Simulation summary

r2SCAN+SOC predicts that valence-band holes in WO2F2 (#26) has a highest power factor over relaxation time (300 K) of 9.7 ×10¹⁰ W/(m K² s), a highest power factor over relaxation time (600 K) of 19 ×10¹⁰ W/(m K² s) and a highest power factor over relaxation time (900 K) of 27 ×10¹⁰ W/(m K² s).